formula  space group  system  theory  remark  result
CH2OH adsorbed on Mo(110) precovered with 5.3 Cl per nm²  -  1.12 nm² cell  r²SCAN+rVV10//rev-vdW-DF2  the same calculation in rev-vdW-DF2 missed its lab check on clean surfaces; the layer rearranges into a higher form than its reference, and a lower one may exist  reaction energy to form it from the gases CH$_4$, H$_2$O and H$_2$ 1.17 eV; change in adsorption energy relative to the clean surface (positive = weaker binding) 0.71 eV
zinc-blende GaAs  F-43m  Ga on As's site next to a vacancy of As, charge +2, spin 1/2, about Cs symmetry, nucleus: As with 4 Ga at 2.44 to 2.47 Å, 3.99 Å from the atom with the most spin, mean of 2 alike  r²SCAN on HSE06 geometries  probably depends on the cell's size; the isotropic part lacks core polarization; in a test radical the isotropic part was over 25% off the all-electron value  A$_{iso}$(⁷⁵As) 52.4 MHz; axial component T of the As-75 hyperfine tensor (A∥ = a$_{iso}$ + 2T) 26.2 MHz